{"compound": "Ge1 Hf3 O8", "space_group": "Pca2_1", "system": "compare: mixture", "method": "RPBE against the same mixture", "RPBE reaction energy for formation from the competing phases [meV per atom]": 26}
{"compound": "Cr1 O3 S1", "space_group": "Pnma", "method": "DFT (PBE)", "ΔEf [eV/atom]": -1.18}